DFT results

Formula	Symmetry	System	Theory	Remark	Result
CuAuYMg	F-43m	-	OFR2	-	DOS within ~0.4 eV of E_F 0.598 states/eV per atom
TaNi7	Fm-3m	neutral Ni-on-Ta antisite, 32-atom cell	DFT-PBEsol	doubtful: two programs disagree under PBEsol	DOS within ~0.4 eV of E_F 1.550 states/eV per atom; spin polarization near the Fermi level -19.20 %; net spin magnetic moment per cell 5.267 μB
Ti6MoCu	I4/mmm	neutral Cu vacancy, 32-atom cell	DFT-PBEsol	-	DOS within ~0.4 eV of E_F 1.262 states/eV per atom
Nb2Ti2Pb3BaO12	I4mm	-	DFT-PBEsol	-	DOS within ~0.4 eV of E_F 0.244 states/eV per atom; excess enthalpy over a mechanical mixture of P4/mmm Pb2TiNbO6 and P4/mmm Ba2TiNbO6 -2.203 meV per atom
Ti3NSe	Cmcm	-	DFT-HSE06	-	DOS within ~0.4 eV of E_F 0.427 states/eV per atom
Pb2In2KCs	P4mm	-	DFT (LDA)	doubtful	DOS within ~0.4 eV of E_F 0.233 states/eV per atom
Nb2TiN3	P-6m2	P(N) (next to 6 Nb), 1 out of 12	optB88-vdW	-	DOS within ~0.4 eV of E_F 0.449 states/eV per atom
Ga2Sc5Si	Fmmm	-	HISS	-	DOS within ~0.4 eV of E_F 0.634 states/eV per atom